* polar orthorhombic (Pca21) Hf0.5Zr0.5O2 with Sc on 6.25% of the cation sites and compensating vacancies on 1.56% of the O sites, uniform switching through the tetragonal structure, (111) film, ε_biax = -2%, one quasirandom Hf15Zr15Sc2O63 cell: DFT (LDA) (remark: not checked against measurements) ΔEsw (switching barrier) 32.8 meV per formula unit, ΔE between final and initial polarization states, E_final − E_initial, with dopants kept on their original sites 3.7 meV per formula unit, spontaneous polarisation along c, taken as half the switched charge 55.5 μC/cm2
* neutral Cl atom interacting with a neutral Zr atom in vacuum, pair energy minus the sum of the isolated-atom energies, lowest state found: scalar-relativistic CCSD(T) (remark: not checked against measurements) potential energy of interaction with the atoms 0.35 Å apart 3411.4 eV, potential energy of interaction with the atoms 0.4 Å apart 2446.5 eV, potential energy of interaction with the atoms 0.45 Å apart 1740.7 eV, potential energy of interaction with the atoms 0.5 Å apart 1267.8 eV, potential energy of interaction with the atoms 0.6 Å apart 730.2 eV, potential energy of interaction with the atoms 0.7 Å apart 456.4 eV
* hydroxylated low-cristobalite SiO2(101) with 4.9 non-geminal silanols per nm², etch step (*O)3Si(OH) + HBr(g) → (*O)3SiBr + H2O(g) (HBr replacing OH), simulation cell with a 1.63 nm² cross-section parallel to the surface: RPBE//r²SCAN+rVV10 (remark: r2SCAN+rVV10 missed its lab check on barriers) activation energy from the adsorbed state 1.16 eV, saddle-point energy relative to the separated reactants 1.08 eV, reverse barrier from the adsorbed products 1.11 eV
* gaseous TiCl2Br2, name: dibromodichlorotitanium: binary-encounter-Bethe (BEB) theory on Hartree-Fock orbitals with an ωB97M-V threshold (remark: not checked against measurements; Hartree-Fock's electronic state may differ from DFT's) peak electron-impact total ionization cross section (TICS) 15.9 Å², electron ionization (EI) cross-section peak energy 70 eV
* Ir(111) with 1.0 F/nm² on the terrace, etch step *IrF + *F → IrF2(g) (the Ir is an adatom, and takes F from the terrace), simulation cell with a 1.02 nm² cross-section parallel to the surface: RPBE//r²SCAN+rVV10 (remark: not checked against measurements; the open-shell product is less sure) effective activation energy Ea,eff (largest uphill climb from any state to a later one, desorption included) 3.22 eV
* fluorite-type nickel disilicide, C atom occupying a Si lattice site: DFT (PBEsol) (remark: not checked against measurements) V_rel -7.9 Å^3, dE_f/dε for biaxial strain in the (001) plane, tension positive 45 meV/%, slope of defect formation energy vs. axial tensile strain, uniaxial stress in the [100] direction 13 meV/%
* gaseous Ru(NH2)2, name: diamidoruthenium: r²SCAN-D4//ωB97X-D3(BJ) (remark: not checked against measurements; a structure keeps a stray imaginary mode) E(neutral) − E(anion) at the anion's equilibrium geometry 1.05 eV
* neutral Nb atom interacting with a neutral Ir atom in vacuum, pair energy minus the sum of the isolated-atom energies, lowest state found: scalar-relativistic ωB97M-V (remark: not checked against measurements; lacks spin-orbit coupling, which matters here) potential energy of interaction with the atoms 1.8 Å apart -2.085 eV, potential energy of interaction with the atoms 2 Å apart -4.020 eV
* bare Mo(110) surface, reaction Si(nBu)(OH)3 → Si(nBu)(OH)2* + OH* (Si(nBu)(OH)3 = butyltrihydroxysilane), supercell area 1.12 nm², p_gas = 10 Pa: transition-state theory on rev-vdW-DF2//r²SCAN+rVV10 (remark: this method missed its lab check on sticking probabilities; the product can fall back, so it assumes a further step that takes 1 s) log10(r_net / s⁻¹) per site at 150 °C, competing reactions neglected 4.3, log10(r_net / s⁻¹) per site at 250 °C, competing reactions neglected 4.3, log10(r_net / s⁻¹) per site at 350 °C, competing reactions neglected 2.6, log10(r_net / s⁻¹) per site at 450 °C, competing reactions neglected 0.1
* an isolated pair of neutral Sr and Lu atoms, lowest electronic state found, relative to the separate atoms: scalar-relativistic CCSD(T) (remark: not checked against measurements) potential energy of interaction with the atoms 1.1 Å apart 144.7 eV, potential energy of interaction with the atoms 1.2 Å apart 96.15 eV, potential energy of interaction with the atoms 1.3 Å apart 65.38 eV, potential energy of interaction with the atoms 1.4 Å apart 45.21 eV, potential energy of interaction with the atoms 1.5 Å apart 31.69 eV, potential energy of interaction with the atoms 1.6 Å apart 22.38 eV
* melt-quenched amorphous InGaZnO4 (quench rate 3 K/ps), In atom (bonded to 6 O; 3.68 Å from the defect) at interstitial H (charge -1; as a hydroxyl; nearest metals Ga at 2.4 Å, Zn at 2.6 Å, Ga at 2.6 Å, In at 2.7 Å and In at 2.9 Å): HSE06 on r²SCAN geometries (remark: such values missed their lab check, which had only other elements; a learned potential made the glass; metals trap two of the electrons, and in HSE06 such forms are almost never as stable as charge +1; includes a lasting rearrangement of the glass) ¹¹⁵In nuclear quadrupole coupling constant (C_Q) -221 MHz
* the reaction CH3CCH2* → CH3CCH* + H* on Ni/Si-terminated NiSi(111): rev-vdW-DF2 transition-state C–H bond length for the bond being broken 2.00 Å, rigid-slab imaginary frequency at the first-order saddle point, given as a positive number 445 cm-1, net adsorbate charge at the transition state from Bader analysis -1.90 e, ΔE_ZPE‡ for the forward reaction -0.17 eV
* Ge on Te's site in free-standing monolayer 2H-MoTe2: dielectric-dependent range-separated hybrid r²SCAN (remark: the defect holds the carrier little better than the perfect sheet does; such values missed their lab check) (-2/-1) defect level above the top of the valence band 2.04 eV, (-2/-1) defect level below the bottom of the conduction band -0.13 eV, position of the -1/-2 defect transition level relative to E_vac -3.36 eV
* the reaction Rh(cyclo[CH2CH2CHCHCH2CHCHCH])(Cp)* → Rh(Cp)* + cyclo[CH2CH2CHCHCH2CHCHCH]* on Rh(111): r²SCAN+rVV10//rev-vdW-DF2 (remark: this method puts whole depositions too far uphill; a bond is so stretched that an adsorbate may be little more than its pieces; the slab's lower magnetic state isn't used) energy of reaction with all species adsorbed separately -0.31 eV
* diamond cubic Si (Fd-3m), Au on Si's site next to Te on Si's site, net spin 2 μB at charge +1 and 1 μB at charge 0: HISS (remark: the spin is unsure; such values missed their lab check) vertical PL energy, conduction band electron captured by the defect at q = +1 0.62 eV, vertical electron photoionization energy of the defect in charge state 0 0.97 eV, vertical luminescence energy for valence-band hole capture, initial defect charge 0 0.45 eV, vertical valence-band-to-defect transition energy, initial charge +1 0.80 eV
* Cu2ZrIn (Fm-3m, No. 225), relaxed using the r2SCAN functional: PBEsol + Boltzmann transport with a constant mean free path (remark: the same calculation in r2SCAN missed its lab check) nH(295 K) from the magnitude of the mean Hall coefficient 2.75 ×10²² cm⁻³, 295 K Hall mobility per nm of MFP 1.74 cm²/Vs
* W-doped Janus 2H-WSSe monolayer, W on the S sublattice, free-standing: rev-vdW-DF2 (remark: such values missed their lab check) (+1/+2) defect level above the top of the valence band -0.51 eV, (+1/+2) defect level below the bottom of the conduction band 2.26 eV, position of the +2/+1 defect transition level relative to E_vac -6.15 eV, (0/+1) defect level above the top of the valence band 0.54 eV, (0/+1) defect level below the bottom of the conduction band 1.20 eV, position of the +1/0 defect transition level relative to E_vac -5.10 eV
* N2 on suspended monolayer hexagonal BN, adsorbed without dissociation, 0.74/nm²: r²SCAN+rVV10 E_def(surface) 0.00 eV, adsorbate contribution to the deformation energy 0.00 eV, interaction term of the adsorption energy, with adsorbate and surface in their deformed geometries -0.11 eV, adsorption energy contribution from nonlocal vdW correlation -0.07 eV, change in zero-point energy upon adsorption 0.01 eV, ω_max of the adsorbate (harmonic) 2423 cm-1
* H-covered Si(001)-2×1, with its top layer of Ge, reaction H* + H* → H2(g) (recombinative desorption) at neighbouring atoms of two dimers in one row (Ge-H and Ge-H), cell cross-section 2.36 nm² parallel to the surface: RPBE//r²SCAN+rVV10 (remark: not checked against measurements) reaction energy with products at infinite separation 1.39 eV, pre-desorption reaction energy (to adsorbed products) 1.40 eV, product desorption energy -0.01 eV
* zb-AlN:B,Y with B on 16.7% and Y on 16.7% of cation sites, no applied stress, one SQS realization with cell contents Al32B8Y8N48: r²SCAN+rVV10 (remark: not checked against measurements) a lattice parameter 4.420 Å
* the reaction SiCl2F* → SiCl2* + F* on Si-terminated C54-TiSi2(111): RPBE//rev-vdW-DF2 barrier height from the adsorbed reactant to the transition state 0.37 eV
* Sn atom inserted into amorphous W2C, inserted into the largest voids, then relaxed, average over sites: DFT (r2SCAN) (remark: a learned potential made the glass) net atomic charge of Sn at its resting site from Bader analysis 0.22 e, VB(Sn), relaxed site 16.9 Å^3, magnetic moment of Sn at its equilibrium site 0.0 Bohr magnetons, shortest Sn–X distance (X = any atom), relaxed geometry 2.46 Å
* a-In–Ga–Zn–O with cation ratio In:Ga:Zn = 1:4:1, O atom (bonded to 1 In and 3 Ga; to 1 In and 2 Ga without the defect; 3.03 Å from the defect) at an O vacancy holding one H (charge -1; as H on metal; the missing O was bonded to 3 Ga; nearest metals Ga at 1.8 Å, Ga at 2.2 Å, Ga at 2.4 Å, Ga at 2.8 Å and Zn at 3.2 Å): LAK on r²SCAN geometries (remark: such values missed their lab check; a learned potential made the glass; it may ionize in a larger cell; metals trap two of the electrons, and in HSE06 such forms are almost never as stable as charge +1) C_Q(¹⁷O) 4.95 MHz
* bare Ru(0001), ordered monolayer of the thiol C4H10S (R-SH → RS* + ½ H2, R = butyl), 3.97 molecules per nm², 1 per cell: optB88-vdW on rev-vdW-DF2 geometries (remark: this kind of calculation missed its lab check; such changes were mostly too negative; noisy by about 0.05 eV) change in work function after coating (Δφ) -1.49 eV